Calculated properties

r²SCAN predicts that the 12 non-hydroxyl O atoms (those within 4 Å of the defect) at interstitial H (charge -1; as a hydroxyl; nearest metals Ga at 2.2 Å, Zn at 2.3 Å, Ga at 2.7 Å, Ga at 2.7 Å and In at 3.0 Å) in non-crystalline InGaZnO4 (remark: not checked against measurements; a learned potential made the glass; metals trap two of the electrons, and in HSE06 such forms are almost never as stable as charge +1; without the cell's charged background, about 0.2 eV higher per unit of positive charge) has an initial-state ⟨E_B(defect) − E_B(no defect)⟩ for the O 1s level of the same atoms of -0.11 eV.